| crystal | system | theory | remark | log10 of the equilibrium fractional coverage by the intact molecule, ignoring reactions (250 °C) |
|---|---|---|---|---|
| methylated amorphous SiO2 (a model of SiOCH), with 2.8 Si-CH3 and 1.4 OH per nm² | Si2Cl6 adsorbed, 1.45 nm² cell, gas at 10 Pa | transition-state theory on HSE06-D3(BJ)//r2SCAN+rVV10 | not checked against measurements; one patch of a glass that a learned potential made; the slab may have a lower form | -6.9 |